Formula & Space group & Case & Theory & Result \\
\hline
orthorhombic Nb$_2$CrCN$_2$ & #71 & +3.6% equibiaxial strain in (001), other strain components zero & GGA-PBEsol & mean distance to the nearest neighbour 2.155 Å; shortest distance from N to its first shell of neighbours 2.146 Å; longest distance from N to its first shell of neighbours 2.313 Å \\
α-B & R-3m & +1.5% uniaxial strain along [1-100], other dimensions held & r²SCAN & mean distance to the nearest neighbour 1.724 Å; shortest distance from B to its first shell of neighbours 1.670 Å; longest distance from B to its first shell of neighbours 2.056 Å \\